r2SCAN-D4//ωB97X-D3(BJ) predicts that the vapor-phase elimination of atomic Cl from TiF2Cl to give TiF2 (remark: not checked against measurements) has a bond strength (BDE, 0 K) of 4.92 eV.

transition-state theory on rev-vdW-DF2//r2SCAN+rVV10 predicts that (cyclopentadienyl)tris(dimethylamido)hafnium adsorbed on a full inhibitor layer of thiophene (bound by thiophene → C4H4S*; 2.7 per nm²), less one molecule per cell, on bare W(110) (1.48 nm² cell, gas at 10 Pa) (remark: not checked against measurements; its electronic state is in doubt; with estimated vibrations) has a common logarithm of the fraction of sites occupied by the intact molecule at equilibrium at 250 °C, disregarding reactions of -7.5.

optB88-vdW//r2SCAN+rVV10 predicts that an inhibitor layer of HCOOH (bound by HCOOH + OH* → CHO2* + H2O) on model SiOCH: methylated a-SiO2, 2.8 Si-CH3 nm⁻², 1.4 OH nm⁻² (1.45 nm² cell) (remark: r2SCAN+rVV10 missed its lab check on layers' densities and losses; one patch of a glass that a learned potential made; the slab may have a lower form) has an incremental reaction energy per molecule from 0 to 0.7 molecules per nm² of 0.05 eV.

r2SCAN gives Te on the O site in baddeleyite-type HfO2 (on the O site with 4 Hf neighbours at a mean 2.20 Å, net spin 0 μB at charge +4 and 1 μB at charge +3) (remark: it has rearranged away from the named sites; one charge is never the lowest (negative U); an unsure charge correction; the host also self-traps holes; such barriers missed their lab check, and real ones can be far lower) a ΔE_b for hole capture, q = +3 (classical, from potential energy curves along the configuration coordinate) of 0.08 eV and a non-radiative hole-capture barrier by Marcus theory, starting from charge state +3 of 0.08 eV.

optB88-vdW//rev-vdW-DF2 gives the reaction CH3N(CH)CHCN(CH2)CH3* → CH3N(C)CHCN(CH2)CH3* + H* on Co(0001) (remark: the same calculation in rev-vdW-DF2 missed its lab check) a forward barrier E_a,fwd, referenced to the adsorbed reactant of 0.60 eV.

transition-state theory on r2SCAN+rVV10 predicts that the reaction Si-O + NH3 → Si-NH2 + H-O of one molecule with one Si-O bond in carbon-bridged OSG (SiCOH) with bridging CH2:O = 1:3 (model Si32C16O48H32) (at one 1.62 Å bond picked as typical, with the attacked Si bonded to 4 O, and the leaving O to 2 Si at an angle of 144° to the bond) (remark: not checked against measurements; the glass is a bond-switching model; no tunnelling or back reaction) has a log10 of the pre-exponential factor in s⁻¹ at 900 °C, including the zero-point contribution of 11.1.

PBE0-D3(BJ)//ωB97X-D3(BJ) predicts that the gas-phase ion-pair formation e⁻ + CoMe(CO)4 → CoMe(CO)3⁻ + CO⁺ + e⁻ (remark: not checked against measurements; the double hybrid and the other functionals disagree) has a thermochemical reaction threshold ΔE(0 K) of 13.59 eV.

r2SCAN+rVV10 gives polar o-Hf0.5Zr0.5O2 with 6.25% of the cations replaced by Gd and 1.56% of the O sites left vacant as compensation ((111) film at -1% biaxial strain, one quasi-random Hf15Zr15Gd2O63 cell, lowest unconstrained path found for polarization reversal in 32 formula units) (remark: 4f levels left out) a volume per cation at the transition state of 33.64 Å^3 and a computed energy band gap (at the transition state) of 4.11 eV.

HSE06 ΔSCF on r2SCAN+rVV10 geometries gives a C atom (bonded to 2 H and 2 C; one of 2 alike) of gaseous pyrrolidine (isolated molecule) a C 1s BE (vs. E_vac, one-point calibration to experiment) of 290.49 eV and a C 1s chemical shift referenced to the carbon atom bonded to 4 H in the free CH4 molecule of -0.35 eV.

rev-vdW-DF2 predicts that Al(C2H5)Cl2 on Al/Ir-terminated IrAl(110) has a minimum adsorbate–surface Al–Ir distance of 2.46 angstrom, a nearest-neighbor distance from adsorbate Al to surface Al of 3.02 angstrom, a minimum adsorbate–surface Cl–Ir distance of 2.55 angstrom, a minimum adsorbate–surface Cl–Al distance of 2.45 angstrom, an Al–C bond distance in the adsorbate of 1.97 angstrom and a carbon–carbon bond length in the adsorbate of 1.53 angstrom.

LAK on r2SCAN geometries gives a Ga atom (bonded to 5 O at 1.92 to 1.97 Å) in a-Ga2O3 (defect-free, quenched sample 4) (remark: such values missed their lab check; a learned potential made the glass) a ⁷¹Ga C_Q of 16.3 MHz.

transition-state theory on ωB97M(2)//PBE0-D3(BJ) gives the gas-phase reaction BiH2(NiPr2) → BiH + HNiPr2 (remark: not checked against measurements; the products need a change of spin) a log10 of the HPL rate constant k∞ in s⁻¹ at 200 °C of -1.3, a log10 of the HPL rate constant k∞ in s⁻¹ at 300 °C of 1.2 and a log10 of the HPL rate constant k∞ in s⁻¹ at 400 °C of 3.0.

r2SCAN predicts that V_O in a-In-Ga-Zn-O (In:Ga:Zn = 2:1:2) (Fermi level at the conduction band minimum, against ½O2) (remark: a learned potential made the glass; not checked against measurements) has a SD of E_form over sites (charge state +2) of 0.63 eV.

HSE06 on r2SCAN geometries predicts that a Ga atom (bonded to 4 O at 1.83 to 1.86 Å) (the lower in coupling of 2 such) in InGaZnO4 quenched into the amorphous state at 3 K ps⁻¹ (defect-free, quenched sample 7) (remark: such values missed their lab check; a learned potential made the glass) has a ⁷¹Ga C_Q of -15.5 MHz.

PBEsol gives tetragonal (P42/nmc) Hf0.5Zr0.5O2 with Lu on 6.25% of the cation sites and compensating vacancies on 1.56% of the O sites (clamped to the polar phase's (001) plane at 0% biaxial strain, in its own lowest orientation, one quasi-random Hf15Zr15Lu2O63 cell) (remark: not checked against measurements; the tetragonal cell is distorted, and is tetragonal only on average) a direction-averaged optical permittivity of 5.26.

ωB97X-D3(BJ) gives gaseous BMe(NEt2)⁻ (singlet, anion of: (diethylamido)(methyl)boron) (remark: more diffuse functions might bind the anion more; the ion is at best metastable) a distance from the boron centre to a ligand carbon atom of 1.621 angstrom, a B–N interatomic distance of 1.440 angstrom and a C–B–N valence angle of 113 degrees.

LC-ωPBE-D3(BJ)/SMD//B3LYP-D4 predicts that the aqueous cleavage of the Ti-O bond of Ti(OH)3-OSi(OH)3 (a cluster model of a silicate of Ti) by water (3 further explicit waters, in pure water, hydrolysis) (remark: this method missed its lab check; the change with temperature is unreliable; the metal has fewer neighbors than in many solids, so may react far more easily than its film; the metal may hold too few waters; ωB97M-V's barriers on metals are below measured ones; forms with a further bridge, which can be much lower, were left out) has a log10 of the per-bond transition state theory rate in s⁻¹ at 80 °C in pure H2O of 6.5 and a log10 of the per-bond transition state theory rate in s⁻¹ at 160 °C in pure H2O of 5.9.

r2SCAN predicts that the asymmetric 35° grain boundary (7 -9 2 13)/(-5 -1 6 17) in hcp Ru has a ΔV/A of 0.29 angstrom and a minimum Ru-Ru internuclear distance of 2.30 angstrom.

B2GP-PLYP-D3(BJ)//ωB97X-D3(BJ) predicts that the vapor-phase elimination of atomic Br from ReO2Br to give ReO2 (remark: not checked against measurements) has a bond strength (BDE, 0 K) of 4.38 eV.

transition-state theory on optB88-vdW//r2SCAN+rVV10 gives the reaction MoO2Cl2 → MoO2Cl* + Cl* at a full inhibitor layer of pyrrole (bound by pyrrole → C4H4N* + ½ H2; 4.6 per nm²) on clean Mo(110) surface (1.54 nm² cell, gas at 10 Pa) (remark: not checked against measurements; from a constrained structure, not a true saddle; the adsorbed precursor is ionized, so this holds only at about one per cell; the inhibitors move aside, over an unknown barrier; the top may be a constrained point on the way into the layer; with estimated vibrations) a log10 of the rate constant from the adsorbed state in s⁻¹ at 400 °C of 9.1.

PBEsol gives Al2O3 [R-3c] (corundum-type structure, in compression along [10-10], other stresses relaxed) a compressive true stress σ_true at 0.8% compressive strain of 3.24 GPa, a compressive true stress σ_true at 2% compressive strain of 8.36 GPa, a compressive true stress σ_true at 4% compressive strain of 17.4 GPa, a compressive true stress σ_true at 6% compressive strain of 27.5 GPa, a compressive true stress σ_true at 8% compressive strain of 38.0 GPa and a compressive true stress σ_true at 10% compressive strain of 49.5 GPa.

B2GP-PLYP-D3(BJ)//ωB97X-D3(BJ) predicts that the ionizing collision of an electron with a free RuF(OH) molecule producing Ru(OH) + F⁺ + 2e (remark: not checked against measurements) has a thermochemical reaction threshold ΔE(0 K) of 22.49 eV.

r2SCAN predicts that Sb on the Ga site in wurtzite GaN [P63mc] has an unpaired electron number in the q = +2 state of 0.0, an unpaired electron number in the q = +1 state of 1, an unpaired electron number in the q = 0 state of 0.0 and a Sb local moment for q = +1 (PAW sphere) of 0.12 μB.

B2GP-PLYP-D3(BJ)//ωB97X-D3(BJ) predicts that the gas-phase dissociative electron attachment e⁻ + CoMe(CO)3 → Co(CO)3 + CH3⁻ (remark: not checked against measurements; the double hybrid and the other functionals disagree; a ground state's spin is unsure; spin-contaminated) has a thermochemical reaction threshold ΔE(0 K) of 2.94 eV.